DFT results

When rhombohedral ZnCd5Te6 in R3 is calculated with AM05, the volume is 34 Å³ per atom.
When Rb2Li2Cd2Se3S in C2 is calculated with HSE06, the calculated electronic band gap is 2.6 eV.
When orthorhombic ZrTiN in Cmmm is calculated with PBEsol, the DOS near E_F (about ±0.4 eV) is 0.553 states/eV per atom, the modulus of rigidity (Hill average) is 113.2 GPa, the VRH Young's modulus is 285.8 GPa, the highest phonon frequency at q = 0 for the cell used in the calculation is 594.8 cm^-1, the E_mix (ref. Zr2N and Ti2N, both Pnnm) is 28.59 meV per atom and the Poisson's ratio (Voigt–Reuss–Hill average) is 0.263.
When orthorhombic Ba2PbF6 in Immm is calculated with SevenNet-0 (machine-learned potential), the formation enthalpy is -3.4 eV atom⁻¹.